First-principles data

bare silicon (100) surface with p(2×2) buckled dimers, reaction SiH3(NiPr2) → SiH3* + NiPr2* (dissociative adsorption), 1.18 nm² supercell by r²SCAN+rVV10 -> Si–Si separation in the transition state (bond formed in the reaction) 2.36 angstrom, saddle-point distance R(N···Si) of the bond formed in the reaction 1.86 angstrom, TS bond length of the scissile Si-N bond 2.34 angstrom